{"compound": "Sn2HgBi2", "space_group": "P-1, #2", "system": "(001)-oriented surface, 23.0 Å slab", "method": "DFT (PBEsol)", "nearest-neighbor distance averaged over all atoms [Å]": 3.011, "slab thickness between the outermost nuclei [Å]": 21.69, "shortest interatomic contact [Å]": 2.907}
{"compound": "Ge6Si5C3", "space_group": "Cm", "system": "B substituting for C (next to 4 Ge), 1 in 6", "method": "r2SCAN meta-GGA", "substitution energy E_sub [eV]": -1.0}
{"compound": "Hf3CuC", "space_group": "Cmcm, #63", "system": "(110)-oriented surface, 9.5 Å slab", "method": "HSE12", "N(E) within ~0.2 eV of E_F [states/eV per atom]": 0.423}
{"compound": "KAcSeTe", "space_group": "R3m", "system": "(11-20) surface, 4.6 Å film", "method": "HSE06 hybrid DFT", "ionization potential [eV]": 5.3}
{"compound": "HfZrAuAg", "space_group": "P4mm, #99", "system": "(110)-oriented surface, 7.3 Å slab", "method": "SCAN+rVV10", "remark": "doubtful: it includes the strain energy of another functional's geometry", "surface energy per unit area [J m-2]": 1.8}
{"compound": "Ti3GeC", "space_group": "Cmcm, #63", "method": "vdW-DF2", "remark": "doubtful: it includes the strain energy of another functional's geometry", "E_f [eV per atom]": -0.7}
{"compound": "MgCdCuZn3O6", "space_group": "P3, #143", "method": "PBEsol+DMFT", "largest local d moment surviving at long times in the paramagnet [Bohr magnetons]": 0.945, "max. instantaneous d moment [Bohr magnetons]": 0.976}
{"compound": "Nb4WCr3N4", "space_group": "P4mm, #99", "method": "r2SCAN meta-GGA", "a [Å]": 3.029, "length of lattice vector c [Å]": 14.97}